{"compound": "rhombohedral Al3RhS6(11-20) surface", "space_group": "R-3", "system": "9.0 Å slab", "method": "r2SCAN+D3(BJ)-ATM", "conduction band minimum below the vacuum level [eV]": 5.83}
{"compound": "CoPtGe", "system": "film with its surfaces parallel to the (010) planes, ≈9-Å-thick layer with the outermost Co substituted by Ni, indices in the ordered crystal's lattice basis", "method": "r2SCAN", "total magnetic moment per atom [μB per atom]": 0.25}
{"compound": "TiVO4", "space_group": "Pmc21", "system": "Bi substituting for V, 1 in 4", "method": "r2SCAN+rVV10", "M_tot per cell [μB]": 2, "largest local spin magnetic moment μ_spin [μB]": 0.680}
{"compound": "Ca2Rh2Sb", "space_group": "C2/c", "system": "(010) surface, 11.3 Å film", "method": "HSE06", "calculated energy gap [eV]": 0.00}
{"compound": "chalcopyrite GaCuTe2", "system": "point defect Sc_{Ga}, 1 out of 8", "method": "HSE06", "calculated largest spacing between adjacent energy levels near the Fermi level [eV]": 1.425, "calculated E_LUMO − E_HOMO [eV]": 1.425, "observed": "undoped GaCuTe2 (chalcopyrite, I-42d): band gap = 1.18 eV"}
{"compound": "monoclinic NiMg2Br6", "space_group": "C2/m", "system": "point defect Cl_{Br} (next to 2 Mg and 1 Ni), 1 out of 18", "method": "HSE06", "calculated E_LUMO − E_HOMO [eV]": 3.523, "M_tot per cell [μB]": 6, "largest local spin magnetic moment μ_spin [μB]": 1.621}
{"compound": "monoclinic In3AsSb2", "space_group": "Cm", "system": "point defect Te_{Sb} (next to 5 In and 1 Sb), 1 out of 8", "method": "r2SCAN", "remark": "doubtful", "ΔE_sub [eV]": -0.21}
{"compound": "CaAuGa", "system": "(100) film, about 8 Å thick (on the ordered crystal's own axes), with Y for the outermost Ca", "method": "r2SCAN", "vacuum work function [eV]": 3.20}
{"compound": "Ba2Zn", "space_group": "I4/mmm", "system": "(110) surface, 14.3 Å film", "method": "HSE06", "calculated energy gap [eV]": 0.00}
{"compound": "β-As2Te3", "space_group": "R-3m", "system": "ultrathin sheet, 3 layers thick", "method": "HSE06+D3", "calculated smallest direct gap [eV]": 0.740, "hole effective mass m_h* harmonically averaged over directions [mₑ]": 0.413, "observed": "bulk As2Te3 (monoclinic, C2/m): band gap = 1.0 eV (0 K)"}
{"compound": "hexagonal Cu3SrSi2", "space_group": "P6_3/mmc", "system": "point defect As_{Si}, 1 out of 12", "method": "WC", "D(E) averaged from about 0.4 eV below to about 0.4 eV above E_F [states/eV per atom]": 0.371}
{"compound": "monoclinic YCa2SrSe4", "space_group": "P2/m", "system": "point defect Sr_{i} (q = 0), simulation box of 32 atoms", "method": "rev-vdW-DF2", "D(E) averaged from about 0.4 eV below to about 0.4 eV above E_F [states/eV per atom]": 0.342}